Formula & Space group & Functional & Result \\
\hline
CaSi2B2O8 & P-1 & r²SCAN & elastic constant C11 351 GPa; elastic constant C12 141 GPa; elastic constant C13 56.9 GPa; elastic constant C22 344 GPa; elastic constant C23 84.6 GPa; elastic constant C33 314 GPa \\
Zr6Bi2Te & No. 38 & r²SCAN & elastic constant C11 157 GPa; elastic constant C12 72.3 GPa; elastic constant C13 85.3 GPa; elastic constant C22 163 GPa; elastic constant C23 103 GPa; elastic constant C33 136 GPa \\
SrGa3Al4 & P4/mmm & r²SCAN & elastic constant C11 110 GPa; elastic constant C12 33.6 GPa; elastic constant C13 42.1 GPa; elastic constant C33 128 GPa; elastic constant C44 54.5 GPa; elastic constant C66 37.6 GPa \\
NaB15 & No. 24 & r²SCAN & elastic constant C11 465 GPa; elastic constant C12 77.1 GPa; elastic constant C13 52.4 GPa; elastic constant C22 533 GPa; elastic constant C23 53.4 GPa; elastic constant C33 459 GPa \\